Task: estimate the GGA-PBEsol result for a (010) slab of Ga3PtRu2 (thickness ≈ 13 Å, indexed as {110} in the underlying cubic cell).
Answer: lattice constant a 3.091 Å, lattice constant b 4.184 Å, mean distance to the nearest neighbour 2.570 Å and height between the outermost atoms 10.92 Å

Task: estimate the LDA result for Sb-site Ti (Ti_{Sb}) (site 1 of 4) in Ge2Sb4SeTe7 (#8) (substitution level 1/12).
Answer: net spin moment of the cell 0.999 μB and largest spin moment on one atom 0.878 μB

Q: What does SCAN+rVV10 give for Ta-site W (W_{Ta}) (next to 6 Mo and 2 Ta) in MoTa2 (#164) (substitution level 1/24)?
A: The density of states within about 0.4 eV of the Fermi level is 0.918 states/eV per atom.

Q: What does SevenNet-l3i5 (machine-learned potential) give for In2AsPS6 (#44)?
A: The volume is 27.8 Å³/atom.

Q: What does r²SCAN give for IrSbP (001) (#14) (5.8 Å thick)?
A: The mean distance to the nearest neighbour is 2.360 Å, the distance between the film's outermost nuclei is 4.028 Å and the shortest distance between two atoms is 2.233 Å.

Task: estimate the r²SCAN+rVV10 result for Sc substituting for Hf (site 2 of 2) in Hf3TaRu4 (P4/mmm) (1 in 12).
Answer: density of states within about 0.4 eV of the Fermi level 0.496 states/eV per atom

Q: What does HSE12 give for FeVF6 (#148) (remark: doubtful)?
A: The computed widest gap near the Fermi level is 3.284 eV.

Task: estimate the HSE result for the (110) surface of Y5Ag (P4/mmm) (7.5 Å film) (remark: doubtful: it includes the strain energy of another functional's geometry).
Answer: surface energy 0.93 J/m2

Task: estimate the r²SCAN result for Ga5AuTi6 (001) (#71) (5.9 Å thick).
Answer: surface energy 1.68 J/m2

Task: estimate the PET-MAD-S 1.6 (machine-learned potential) result for Cu2ZnI4 (I-42m).
Answer: lowest optical phonon at the zone centre (negative if imaginary) 52.38 cm⁻¹

Q: What does EAM (force field) give for NiPdCo (#12)?
A: The bulk modulus is 163 GPa.

Q: What does HSE give for GaIn3Sb3As (#6)?
A: The volume is 33.5 Å³/atom.

Q: What does r²SCAN give for a neutral vanadium antisite on the Ir site (next to 10 Ir and 2 V) in Ir7V (#225) (32-site supercell)?
A: The density of states within about 0.4 eV of the Fermi level is 0.812 states/eV per atom.

Task: estimate the r²SCAN+D3(BJ)-ATM result for neutral F at an interstitial site (F_{i}) in AlLiRb2H6 (#164) (60-atom simulation cell, with respect to the elemental phases) (remark: doubtful: it includes the strain energy of another functional's geometry).
Answer: defect formation energy -3.39 eV

Task: estimate the LC-ωPBE result for the neutral P vacancy (V_{P}) in Al3PAs2 (#5) (48-site supercell).
Answer: computed gap between filled and empty levels 4.931 eV, net spin moment of the cell 1 μB and largest spin moment on one atom 0.073 μB

Task: estimate the LDA result for a (0001) slab of AsTe2 (roughly 11 angstroms thick).
Answer: density of states within about 0.2 eV of the Fermi level 1.156 states/eV per atom